Computed values

formula	space group	theory	remark	result
Ta2SrS4O2	C2, monoclinic	DFT-PBEsol	-	mean electronic relative permittivity 7.322; long-wavelength refractive index (mean over directions) 2.706
BaGeF6 (barium hexafluorogermanate)	Fm-3m, cubic	AM05	-	mean electronic relative permittivity 1.843; long-wavelength refractive index (mean over directions) 1.358; birefringence (extraordinary less ordinary index) 0.000
Ga2CaSb2O7	R32, rhombohedral	SOGGA	-	mean electronic relative permittivity 3.871; long-wavelength refractive index (mean over directions) 1.968; birefringence (extraordinary less ordinary index) -0.173
Li2PdH4 (lithium palladium hydride)	I4/mmm, tetragonal	EV93	-	mean electronic relative permittivity 4.315; long-wavelength refractive index (mean over directions) 2.077
AuRhS2	R-3m	DFT-PBEsol	doubtful	mean electronic relative permittivity 14.56; long-wavelength refractive index (mean over directions) 3.816
Al3PAs2	Cmc21, orthorhombic	AK13	-	mean electronic relative permittivity 7.042; long-wavelength refractive index (mean over directions) 2.654
CsCuS	P63/mmc	DFT-PBEsol	doubtful	mean electronic relative permittivity 7.281; long-wavelength refractive index (mean over directions) 2.698
Sr2ZnNAs	P21/m	DFT-PBEsol	doubtful	mean electronic relative permittivity 8.991; mean lattice thermal conductivity at 300 K 3.346 W/(m K); mean lattice thermal conductivity at 300 K with a single isotope of each element 3.370 W/(m K); long-wavelength refractive index (mean over directions) 2.998